| Formula | System | Theory | Remark | Result |
|---|---|---|---|---|
| Cu(111) (clean surface) | reaction [C4H9S]* + CoCp(CO)2 → [C4H9S]Co(C5H5)(CO)* + CO (CoCp(CO)2 = dicarbonyl(cyclopentadienyl)cobalt) at a full inhibitor layer of butanethiol (bound by BuSH → C4H9S* + ½ H2; 6.1 per nm²), less one molecule per cell,, 1.48 nm² surface unit cell, gas-phase pressure of 10 Pa | transition-state theory on optB88-vdW//r2SCAN+rVV10 | not checked against measurements; the top may be a constrained point on the way into the layer; with estimated vibrations | log10 of the net turnover frequency in s⁻¹ at 150 °C, neglecting competing reactions -19.7; log10 of the net turnover frequency in s⁻¹ at 250 °C, neglecting competing reactions -16.0; log10 of the net turnover frequency in s⁻¹ at 350 °C, neglecting competing reactions -13.5 |
| a-HfO₂ with a surface OH coverage of 6.7 per nm² | reaction Hf(NMe2)4 → HfC8H24N4(H)* (in which the surface's O-H bond parts, with what it took from the surface in brackets; Hf(NMe2)4 = tetrakis(dimethylamido)hafnium) at a full inhibitor layer of dichlorodimethylsilane (bound by SiMe2Cl2 + H* → SiC2H6Cl* + HCl; 3.3 per nm²), less one molecule per cell,, 1.19 nm² surface unit cell, gas-phase pressure of 10 Pa | transition-state theory on ωB97M-V//r2SCAN+rVV10 | not checked against measurements; a product has no bond to the surface, and might desorb; one patch of a glass that a learned potential made; the product can fall back, so it assumes a further step that takes 1 s; with estimated vibrations | log10 of the net turnover frequency in s⁻¹ at 150 °C, neglecting competing reactions -14.7; log10 of the net turnover frequency in s⁻¹ at 250 °C, neglecting competing reactions -15.9; log10 of the net turnover frequency in s⁻¹ at 350 °C, neglecting competing reactions -16.7 |
| pristine TiN(100) | reaction C2H6ClSi* → CH3* + CH3ClSi* at a full inhibitor layer of dichlorodimethylsilane (bound by SiMe2Cl2 → SiC2H6Cl* + Cl*; 1.7 per nm²), 1.78 nm² surface unit cell | transition-state theory on optB88-vdW//r2SCAN+rVV10 | r2SCAN+rVV10 missed its lab check on layers' densities and losses; faster ways of decomposing weren't searched; the product can fall back, so it assumes a further step that takes 1 s; the products may lie far above their lowest places; with estimated vibrations | log10 of the net turnover frequency in s⁻¹ at 150 °C, neglecting competing reactions -15.2; log10 of the net turnover frequency in s⁻¹ at 250 °C, neglecting competing reactions -12.4; log10 of the net turnover frequency in s⁻¹ at 350 °C, neglecting competing reactions -10.4; log10 of the net turnover frequency in s⁻¹ at 450 °C, neglecting competing reactions -9.0 |
| Ru(0001) (clean surface) | reaction RuO4 → RuO3* + O* at a full inhibitor layer of benzenethiol (bound by PhSH → C6H5S* + ½ H2; 1.9 per nm²), 1.57 nm² surface unit cell, gas-phase pressure of 10 Pa | transition-state theory on rev-vdW-DF2//r2SCAN+rVV10 | not checked against measurements; an unconfirmed saddle; its electronic state is in doubt; the inhibitors move aside, over an unknown barrier; with estimated vibrations | log10 of the net turnover frequency in s⁻¹ at 150 °C, neglecting competing reactions 4.3; log10 of the net turnover frequency in s⁻¹ at 250 °C, neglecting competing reactions 4.3; log10 of the net turnover frequency in s⁻¹ at 350 °C, neglecting competing reactions 4.2 |
| methylated amorphous SiO2 (a model of SiOCH), with 2.8 Si-CH3 and 1.4 OH per nm², carrying the product of O-H* + Mo(NMe2)4 → O-Mo(NMe2)3* + HNMe2 | reaction Mo(NMe2)3* + H2 → MoH(NMe2)2* + HNMe2, 1.45 nm² surface unit cell, gas-phase pressure of 10 Pa | transition-state theory on HSE06-D3(BJ)//r2SCAN+rVV10 | not checked against measurements; a bond of the adsorbed molecule is much longer than in the gas; a structure isn't fully relaxed; one patch of a glass that a learned potential made; the reference surface isn't in its lowest form; the reference surface relaxed to a lower form; the slab may have a lower form | log10 of the net turnover frequency in s⁻¹ at 150 °C, neglecting competing reactions -10.7; log10 of the net turnover frequency in s⁻¹ at 250 °C, neglecting competing reactions -8.3; log10 of the net turnover frequency in s⁻¹ at 350 °C, neglecting competing reactions -6.6; log10 of the net turnover frequency in s⁻¹ at 450 °C, neglecting competing reactions -5.5 |
| Si(100)-(2×1), with one Cl on each dimer atom | reaction MoCl5 → MoCl4* + Cl* (opening one of the surface's Si-Si bonds), 1.18 nm² cell, gas at 10 Pa | transition-state theory on HSE06-D3(BJ)//r2SCAN+rVV10 | r2SCAN+rVV10 missed its lab check on sticking probabilities; a spin crossing wasn't calculated; an upper limit; the path runs on past a lower product; the product can fall back, so it assumes a further step that takes 1 s; with estimated vibrations | log10 of the net turnover frequency in s⁻¹ at 150 °C, neglecting competing reactions -19.3; log10 of the net turnover frequency in s⁻¹ at 250 °C, neglecting competing reactions -18.0; log10 of the net turnover frequency in s⁻¹ at 350 °C, neglecting competing reactions -17.2; log10 of the net turnover frequency in s⁻¹ at 450 °C, neglecting competing reactions -16.5 |
| amorphous Al2O3 with 7.2 OH per nm² | reaction O-H* + MoO2(acac)2 → O-MoO2(acac)* + Hacac (MoO2(acac)2 = bis(acetylacetonato)dioxomolybdenum) at a full inhibitor layer of (dimethylamino)trimethylsilane (bound by SiMe3(NMe2) + H* → SiC3H9* + C2H7N; 2.7 per nm²), 1.11 nm² cell, gas at 10 Pa | transition-state theory on rev-vdW-DF2//r2SCAN+rVV10 | not checked against measurements; from a constrained structure, not a true saddle; one patch of a glass that a learned potential made; the slab has a lower form; the true top may be higher; with estimated vibrations | log10 of the net turnover frequency in s⁻¹ at 150 °C, neglecting competing reactions -12.7; log10 of the net turnover frequency in s⁻¹ at 250 °C, neglecting competing reactions -11.1; log10 of the net turnover frequency in s⁻¹ at 350 °C, neglecting competing reactions -10.1 |
| W(110) (clean surface) | reaction C4H9S* + H2O → BuSH + OH* at a full inhibitor layer of butanethiol (bound by BuSH → C4H9S* + ½ H2; 6.1 per nm²), 1.48 nm² surface unit cell, gas-phase pressure of 10 Pa | transition-state theory on rev-vdW-DF2//r2SCAN+rVV10 | r2SCAN+rVV10 missed its lab check on layers' densities and losses; includes a rearrangement of the surface; the loss may only thin the layer | log10 of the net turnover frequency in s⁻¹ at 150 °C, neglecting competing reactions -8.8; log10 of the net turnover frequency in s⁻¹ at 250 °C, neglecting competing reactions -5.9; log10 of the net turnover frequency in s⁻¹ at 350 °C, neglecting competing reactions -3.9; log10 of the net turnover frequency in s⁻¹ at 450 °C, neglecting competing reactions -2.8 |
| amorphous Si3N4 with 4.3 NH2 and 4.3 NH per nm² | reaction [C8H18O3P]* + Mo(CO)6 → [C8H18O3P]Mo(CO)5* + CO at a full inhibitor layer of octylphosphonic acid (bound by OctPO3H2 + NH2* → PC8H18O3* + NH3; 4.3 per nm²), 1.16 nm² cell, gas at 10 Pa | transition-state theory on optB88-vdW//r2SCAN+rVV10 | not checked against measurements; from a constrained structure, not a true saddle; its edge-sharing tetrahedra may be unusually reactive; one patch of a glass that a learned potential made; the final products' energy is unknown; the slab has a lower form; with estimated vibrations | log10 of the net turnover frequency in s⁻¹ at 150 °C, neglecting competing reactions -48.0; log10 of the net turnover frequency in s⁻¹ at 250 °C, neglecting competing reactions -38.9; log10 of the net turnover frequency in s⁻¹ at 350 °C, neglecting competing reactions -32.7 |
| Mo(110) (clean surface) | reaction AlCl3 → AlCl2* + Cl* at a full inhibitor layer of aniline (bound by aniline → C6H6N* + ½ H2; 2.6 per nm²), 1.54 nm² surface unit cell, gas-phase pressure of 10 Pa | transition-state theory on rev-vdW-DF2//r2SCAN+rVV10 | not checked against measurements; the inhibitors move aside, over an unknown barrier; the product can fall back, so it assumes a further step that takes 1 s; with estimated vibrations | log10 of the net turnover frequency in s⁻¹ at 150 °C, neglecting competing reactions -16.8; log10 of the net turnover frequency in s⁻¹ at 250 °C, neglecting competing reactions -13.6; log10 of the net turnover frequency in s⁻¹ at 350 °C, neglecting competing reactions -11.9 |